Relaxed structures from a DFT study of a Si vacancy near the interface of HfO2/SiO2 on Si0.75Ge0.25(001) strained to Si

They can include metastable forms and reference structures, such as a clean host or a free molecule. Learned potentials proposed many of the starting structures, and made any amorphous part.

A periodic cell (Ge44H8Hf66O260Si199, charge +2), relaxed in HSE06:
577
Lattice="10.8885 10.8885 0 -10.8885 10.8885 0 1.0626 -0.3853 38.1647" pbc="T T T"
O 2.803 2.814 0.119
O 2.866 13.647 0.116
O -2.523 8.106 0.195
Si -1.41 9.278 0.226
Si 4.067 14.744 0.226
Si -6.858 14.765 0.221
O -2.557 19.024 0.166
Si -1.4 20.162 0.199
Si 1.579 1.776 0.333
Si 1.996 7.062 0.282
Si -6.786 9.407 0.31
Si 4.083 9.383 0.287
Si 1.617 12.63 0.327
Si 2.031 17.957 0.288
Si -3.669 17.874 0.4
Si -1.756 3.573 0.497
Si -3.683 7.021 0.457
Si -3.365 12.704 0.478
Si 7.5 12.68 0.496
Si -1.724 14.465 0.49
Si 0.263 8.156 1.521
Ge 2.843 10.941 1.547
Si 0.269 19.032 1.493
Ge 5.6 8.174 1.637
Si 8.517 10.93 1.639
Ge -8.041 10.956 1.574
Si -5.18 13.682 1.618
Si 5.686 13.658 1.624
Si 3.09 16.396 1.632
Si 3.07 5.517 1.653
Si -2.402 10.965 1.691
Ge -2.561 16.282 1.73
Ge 0.044 2.756 1.795
Ge -2.599 5.381 1.76
Ge -5.274 8.292 1.758
Ge 0.092 13.653 1.758
Si -1.089 6.804 2.937
Si 4.311 12.248 2.938
Si -6.581 12.307 2.891
Ge 1.569 4.201 2.979
Si -9.375 9.536 2.975
Si 1.542 9.523 2.982
Ge 7.023 9.607 2.975
Ge 1.584 15.1 2.997
Si -1.053 17.678 2.95
Si -6.527 6.796 3.115
Si 4.35 6.798 3.119
Si -3.954 14.998 3.132
Si -1.133 1.278 3.188
Si -3.976 4.078 3.155
Ge -3.941 9.815 3.163
Si -1.082 12.185 3.167
Si -7.979 8.185 4.337
Ge -2.474 19.032 4.337
Si -2.548 2.699 4.44
Si 0.186 5.5 4.45
Ge -2.501 8.192 4.385
Si 2.925 8.192 4.375
Si 5.617 10.918 4.38
Ge -7.919 13.597 4.4
Si -2.533 13.585 4.377
Ge 2.947 13.608 4.353
Si 0.208 16.381 4.421
Si -5.239 5.458 4.532
Si -10.639 10.829 4.479
Si 0.277 10.837 4.477
Si -5.227 16.349 4.524
Si 1.587 6.829 5.744
Ge -3.952 12.126 5.652
Si -1.158 4.077 5.783
Si 4.291 4.083 5.807
Si -3.833 6.802 5.827
Si -1.095 9.486 5.784
Si 4.295 9.536 5.772
Si -9.314 12.24 5.8
Si 1.607 12.243 5.803
Si 6.974 12.239 5.759
Si -1.155 14.962 5.78
Si 4.265 14.97 5.789
Si -3.836 17.71 5.819
Si 1.566 17.721 5.776
Si -1.153 20.391 5.774
Si -6.747 9.37 5.955
Ge -2.518 10.807 7.134
Ge 8.355 10.873 7.138
Si -5.309 13.524 7.089
Si 0.212 13.598 7.147
Si 0.212 2.723 7.166
Si -2.471 5.45 7.186
Ge 2.912 5.456 7.167
Si -5.189 8.145 7.207
Ge 0.214 8.108 7.187
Si 5.665 8.18 7.163
Si 2.975 10.914 7.17
Si -7.931 10.955 7.188
Ge 5.616 13.588 7.154
Si -2.489 16.328 7.158
Ge 2.907 16.338 7.162
Ge 0.169 19.015 7.168
Si -1.15 1.352 8.517
Ge -3.885 4.096 8.547
Si 4.327 6.799 8.532
Ge 1.586 9.548 8.546
Si -1.157 12.245 8.507
Ge -3.903 14.918 8.474
Si 1.536 14.967 8.55
Si 1.545 4.088 8.551
Si -6.587 6.774 8.563
Si -1.154 6.774 8.605
Ge -9.324 9.517 8.556
Si -3.868 9.507 8.596
Si 7.01 9.517 8.562
Si 4.297 12.239 8.59
Si -6.57 12.258 8.587
Si -1.175 17.653 8.598
Si 2.95 2.78 9.902
Si 5.628 5.414 9.904
Si 8.358 8.159 9.936
Si -5.192 10.899 9.942
Si 0.139 10.858 9.896
Si 5.694 10.896 9.935
Si 11.037 10.884 9.908
Ge -2.538 13.554 9.938
Si 2.945 13.658 9.9
Si 0.206 16.312 9.946
Si -5.247 5.439 9.957
Si 0.211 5.423 9.959
Ge -7.913 8.15 9.97
Si -2.516 8.146 9.962
Ge 2.976 8.148 9.957
Ge 8.366 13.564 9.955
Si 1.561 1.373 11.126
Si 1.542 12.26 11.116
Si -1.182 4.09 11.289
Si -3.903 6.802 11.294
Si 1.568 6.785 11.326
Si 6.982 6.784 11.252
Si -6.507 9.54 11.294
Si 4.381 9.535 11.283
Si 9.698 9.518 11.34
Si -1.193 14.979 11.273
Si 1.558 17.668 11.33
Si 4.312 4.092 11.352
Si -1.191 9.523 11.354
Si -3.884 12.208 11.405
Si 7.003 12.208 11.396
Si 4.303 14.977 11.358
Ge 0.174 2.631 12.544
Ge -7.93 10.972 12.508
Ge 2.952 10.967 12.495
Ge 0.161 13.517 12.533
Ge -2.558 5.446 12.699
Si 2.982 5.514 12.701
Si 0.209 8.155 12.679
Ge 5.687 8.15 12.732
Ge -2.566 16.339 12.681
Si 2.978 16.402 12.704
Si 0.205 19.048 12.676
Ge -5.198 8.169 12.755
Si -2.551 10.837 12.803
Si 8.34 10.839 12.791
Si -5.229 13.6 12.762
Si 5.661 13.598 12.761
Ge 1.568 4.052 13.875
Si -9.245 9.569 13.867
Si 1.642 9.57 13.865
Ge 1.557 14.938 13.868
Si -1.147 6.827 14.071
Si -6.602 12.2 14.072
Si -1.122 12.182 14.061
Si 4.279 12.199 14.06
Si 9.769 12.177 14.058
Si -1.154 17.714 14.06
Si 4.236 6.893 14.182
Si -3.91 14.972 14.153
Si 6.977 14.966 14.162
Si 4.234 17.785 14.186
Ge 7.039 9.485 14.328
Ge -3.851 9.498 14.353
Si 2.637 2.482 15.232
Si 0.023 5.185 15.221
Si 2.633 13.369 15.225
Si 0.018 16.076 15.214
Si 0.547 0.151 15.293
Si -2.184 2.936 15.317
Si -7.634 8.754 15.349
Si 3.255 8.754 15.342
Si 0.546 11.039 15.291
Si -2.188 13.832 15.314
Si -5.832 10.402 15.39
Si 5.059 10.396 15.368
Si -5.05 5.739 15.453
Si 5.839 5.737 15.45
Si -2.63 7.805 15.634
Si 8.256 7.804 15.627
O 1.561 1.356 15.712
O 1.559 12.244 15.712
O -1.079 4.073 15.761
O -1.084 14.968 15.761
O -3.819 6.723 15.87
O 7.068 6.722 15.87
H 0.788 5.787 16.329
H 0.784 16.686 16.319
O 3.051 3.28 16.574
O -2.725 13.066 16.646
O 3.047 14.173 16.564
O 0.307 10.22 16.689
O 8.176 13.055 16.652
O 0.307 21.111 16.691
O 2.482 8.64 16.808
H -5.587 10.832 16.795
H 5.319 10.824 16.771
O 2.478 19.526 16.813
O 5.119 5.385 16.862
O 5.113 16.286 16.865
O -1.984 8.05 17.118
O -1.981 18.938 17.11
Si 1.282 9.347 17.674
Si 1.28 20.237 17.677
O -4.416 14.419 18.031
O 6.48 14.43 18.006
Si 2.585 3.365 18.123
Si 7.858 13.592 18.15
Si 2.584 14.252 18.115
O 1.067 3.97 18.228
O -0.843 5.896 18.152
Si -3.031 13.59 18.151
O 1.068 14.861 18.224
O -0.844 16.786 18.151
Si 5.315 4.63 18.273
Si 5.317 15.519 18.268
Si -1.092 7.481 18.364
O 0.34 8.231 18.358
Si -1.095 18.371 18.36
O 0.336 19.122 18.361
O -1.665 3.461 18.621
O -1.664 14.349 18.616
O -8.224 12.776 18.737
O 2.66 12.774 18.727
O 3.826 4.199 18.775
Si -0.388 4.475 18.808
O -8.926 10.255 18.823
O 1.962 10.253 18.822
O 3.83 15.079 18.77
Si -0.388 15.364 18.804
O -3.431 12.376 19.11
O 7.44 12.392 19.119
O -4.941 5.544 19.442
O 5.946 5.551 19.441
Si -8.834 11.631 19.682
Si 2.054 11.631 19.677
O -1.864 7.732 19.787
O -1.871 18.622 19.782
O 0.55 1.245 20.042
O 0.549 12.133 20.04
O -4.234 10.067 20.126
O 6.651 10.072 20.126
O -0.182 4.709 20.375
Si -3.368 11.425 20.404
Si 7.516 11.43 20.405
O -0.182 15.595 20.373
O -1.775 11.136 20.599
O 9.11 11.143 20.589
Si -4.516 5.177 20.965
O -7.972 11.455 21.025
O 2.918 11.459 21.02
Si -4.516 16.068 20.964
Si -0.515 1.02 21.211
O -3.077 4.523 21.245
Si -0.511 11.906 21.212
O -3.077 15.412 21.241
Si -1.697 7.978 21.387
Si -1.699 18.866 21.382
Hf -4.903 8.791 21.456
Hf 5.985 8.794 21.456
O -5.625 15.048 21.592
O 5.264 15.045 21.594
O -4.524 6.652 21.656
O 6.365 6.654 21.656
O 3.235 5.757 21.831
O -0.538 8.939 21.769
O -3.831 12.091 21.79
O 7.059 12.091 21.794
O 3.237 16.646 21.829
O -0.537 19.826 21.762
Hf -1.189 4.454 21.991
O -6.746 8.225 22.038
O 4.143 8.225 22.037
O -0.867 13.292 22.05
Hf -1.189 15.342 21.989
O -0.868 2.405 22.05
O -1.582 6.565 22.229
O -3.046 8.549 22.193
O 7.843 8.551 22.191
O -1.583 17.454 22.225
O 2.842 3.144 22.329
O 1.548 7.704 22.311
O 2.841 14.033 22.328
O 1.547 18.591 22.309
Si 3.874 4.367 22.356
Si 3.874 15.255 22.355
O 0.134 0.27 22.492
Si 3.007 7.187 22.532
O 0.144 11.16 22.493
Si 3.007 18.075 22.531
O -5.484 10.254 22.735
O 5.404 10.254 22.737
Hf -7.764 11.922 22.938
Hf 3.124 11.923 22.934
O 0.376 4.802 23.308
Hf 0.691 9.232 23.289
O 0.376 15.689 23.307
Hf 0.688 20.12 23.286
O -8.306 9.956 23.442
O 2.586 9.958 23.442
Hf -3.324 6.63 23.484
Hf -3.324 17.52 23.483
Hf -4.321 11.734 23.682
Hf 6.567 11.733 23.685
O -6.008 12.823 23.731
O 4.878 12.821 23.732
O 1.571 1.818 23.876
O 1.573 12.707 23.878
O 3.829 4.597 24.01
O -4.431 5.006 23.988
O 3.828 15.486 24.009
O -4.431 15.896 23.986
Hf -0.465 1.541 24.107
O -2.046 4.86 24.104
Hf -0.463 12.429 24.107
O -2.047 15.749 24.101
O 3.339 7.209 24.204
O -5.02 7.605 24.202
O 5.869 7.606 24.202
O -2.494 12.871 24.159
O 8.393 12.871 24.161
O 3.338 18.097 24.203
Hf 1.831 3.828 24.335
Hf -6.456 9.19 24.284
Hf 4.433 9.191 24.287
Hf 1.831 14.717 24.335
O 0.561 7.826 24.821
O 0.56 18.715 24.817
Hf -0.476 6.03 24.888
O -2.174 7.435 24.94
O -0.257 10.611 24.894
O 10.63 10.612 24.894
Hf -0.476 16.919 24.886
O -2.174 18.324 24.939
Hf 5.028 5.917 25.15
O -4.684 10.153 25.053
O 6.206 10.153 25.055
Hf 5.028 16.804 25.15
O -7.192 11.222 25.224
O 3.698 11.219 25.228
Hf -3.402 14.493 25.174
Hf 7.486 14.493 25.177
O 0.103 3.062 25.417
O 0.103 13.949 25.417
O 1.362 5.481 25.615
O 1.362 16.37 25.613
O -4.326 12.564 25.685
O 6.561 12.564 25.687
Hf -6.364 13.078 25.863
Hf 4.523 13.077 25.864
O 2.699 3.006 26.051
O 2.7 13.894 26.052
O -5.316 14.896 26.093
O 5.572 14.896 26.095
Hf 2.142 7.314 26.17
O -7.194 8.773 26.182
O 3.695 8.771 26.185
Hf 2.142 18.204 26.167
O -4.205 6.27 26.491
O 6.683 6.269 26.49
O 3.741 6.024 26.671
O -2.289 9.763 26.677
O 8.598 9.765 26.678
O 3.741 16.914 26.669
O -1.113 5.995 26.766
O -1.115 16.882 26.763
Hf -2.599 7.578 26.939
Hf 8.289 7.579 26.938
Hf -0.371 10.425 26.946
Hf 10.516 10.429 26.945
Hf -4.07 10.641 26.91
Hf 6.816 10.641 26.914
O 1.445 0.773 27.023
O 1.27 9.118 27.033
O 1.446 11.66 27.022
O 1.268 20.008 27.03
O -2.917 3.752 27.073
Hf -7.881 10.471 27.064
Hf 3.009 10.469 27.068
O -2.916 14.639 27.07
O -0.97 1.457 27.206
O -0.97 12.341 27.204
Hf 0.923 2.711 27.315
Hf 0.925 13.598 27.316
O -6.213 11.79 27.507
O 4.678 11.79 27.509
O -4.39 8.823 27.725
O 6.498 8.82 27.723
Hf -4.391 4.919 28.056
Hf -4.391 15.806 28.054
O 1.921 6.892 28.227
O -0.923 7.93 28.18
O 1.923 17.784 28.224
O -0.924 18.817 28.177
O -3.643 12.024 28.341
O 7.248 12.027 28.343
O -0.515 3.913 28.368
O -0.515 14.798 28.363
O 2.229 3.778 28.484
Hf -2.03 13.383 28.535
Hf 8.86 13.386 28.54
O 2.229 14.67 28.482
Hf 3.365 5.463 28.65
O -5.995 14.57 28.632
O 4.896 14.569 28.635
Hf 3.365 16.356 28.649
O -2.873 6.17 28.707
O -2.874 17.058 28.705
Hf -0.941 5.86 28.901
Hf -0.943 16.745 28.898
O -5.686 6.399 29.008
O 5.203 6.395 29.009
O -8.127 9.709 29.027
O 2.762 9.707 29.032
O -0.276 10.324 29.03
O 10.608 10.323 29.029
Hf 0.822 8.508 29.135
Hf 0.821 19.397 29.129
Hf -5.31 12.767 29.354
Hf 5.583 12.769 29.356
O 0.904 1.867 29.528
Hf -5.13 8.333 29.55
Hf 5.762 8.33 29.55
O 0.912 12.754 29.525
O -3.606 14.348 29.569
O 7.285 14.354 29.573
O -5.504 10.48 29.807
O 5.39 10.475 29.804
O -7.172 12.396 30.066
O 3.723 12.392 30.066
O 0.157 6.941 30.282
O 0.16 17.826 30.274
Hf 2.339 2.967 30.366
O -1.637 12.753 30.428
O 9.248 12.752 30.433
Hf 2.349 13.855 30.36
O 2.873 5.106 30.538
O -3.524 8.21 30.543
O 7.373 8.217 30.538
O 2.883 15.994 30.538
Hf -7.299 10.362 30.676
Hf 3.597 10.359 30.677
Hf -0.007 11.371 30.737
Hf 10.876 11.37 30.737
O -1.359 4.635 30.939
O -1.357 15.525 30.923
O 0.899 9.357 31.046
O 0.903 20.244 31.04
O -6.484 8.483 31.064
O 4.409 8.477 31.064
O -5.041 13.371 31.406
O 5.851 13.375 31.409
Hf -2.971 14.121 31.55
Hf 7.915 14.127 31.556
O 1.934 0.846 31.764
O 1.054 3.686 31.841
O 1.94 11.731 31.766
O 1.061 14.571 31.827
Si -0.314 4.495 32.149
Si -3.186 8.409 32.105
Si 7.708 8.414 32.101
Si -0.31 15.376 32.13
O 3.505 3.391 32.225
O 3.508 14.276 32.224
O -3.822 15.804 32.249
O -3.814 4.917 32.278
Hf 0.26 7.867 32.297
Hf 0.265 18.747 32.286
O 2.391 7.216 32.427
O -1.727 7.853 32.374
O -1.014 10.978 32.438
O 9.877 10.978 32.442
O 2.392 18.1 32.422
O -1.722 18.743 32.369
O -3.435 9.954 32.486
O 7.457 9.958 32.486
Hf 2.507 5.19 32.609
Hf 2.511 16.074 32.61
Si -6.068 13.484 32.668
Si 4.825 13.484 32.672
O 0.346 5.817 32.782
O -3.074 12.598 32.809
O 7.824 12.604 32.814
O 0.346 16.695 32.775
O -4.385 7.59 32.931
O 6.506 7.59 32.919
O -7.684 9.842 32.869
O 3.213 9.839 32.866
O 4.73 5.952 33.114
Hf -6.837 7.955 33.113
Hf 4.054 7.953 33.117
Si -2.481 11.134 33.081
Si 8.41 11.137 33.086
Si -8.157 11.363 33.149
Si 2.741 11.36 33.148
O -6.651 12.014 33.06
O 4.246 12.012 33.058
O 4.727 16.842 33.116
Si 6.377 5.941 33.248
O -1.107 14.465 33.248
O -1.11 3.607 33.283
Si -4.516 5.943 33.269
O -5.464 14.192 34.012
O 5.427 14.194 34.014
O 0.286 8.705 34.111
O 0.31 19.587 34.095
O 1.906 0.798 34.466
O 1.921 11.669 34.47
O 2.419 5.202 34.581
O 2.434 16.089 34.58
O -3.723 5.855 34.7
O -2.621 10.945 34.71
O 8.267 10.946 34.713
O -3.698 16.729 34.664
Si -0.915 3.442 34.929
Si -0.899 14.312 34.895
O 3.415 7.609 34.987
O 3.418 18.506 34.984
O 0.615 2.897 35.283
O 0.623 13.765 35.259
O -2.081 13.378 35.449
O -1.618 18.341 35.422
O 3.487 2.524 35.52
O -1.303 4.898 35.517
O -1.635 7.459 35.453
Si -0.139 8.133 35.541
O 3.489 13.416 35.515
O 8.805 13.373 35.465
Si -5.777 13.663 35.527
Si 5.114 13.668 35.532
O -1.257 15.783 35.451
Si -0.121 19.012 35.522
Si 1.949 1.96 35.595
Si 2.435 6.452 35.592
Si 1.96 12.836 35.594
Si -2.397 16.939 35.616
Si 2.448 17.34 35.591
Si -2.433 6.069 35.665
Si -3.075 12.118 35.711
Si 7.807 12.114 35.718
O -4.687 12.447 35.68
O 6.197 12.445 35.676
O 0.939 6.994 35.924
O 0.947 17.866 35.913
O -0.097 9.21 36.805
O -5.443 14.649 36.797
O 5.454 14.655 36.795
O -0.073 20.089 36.778
O 1.865 1.248 37.058
O 2.843 5.862 37.067
O 1.877 12.132 37.056
O 2.872 16.771 37.066
O -3.017 16.872 37.121
O -3.074 6.055 37.172
H 5.799 9.564 37.246
O 8.105 11.644 37.233
O -2.767 11.651 37.226
H -5.058 9.597 37.28
H -0.16 14.531 37.347
H -0.154 3.648 37.373
O -6.812 7.909 38.011
O 4.024 7.905 37.996
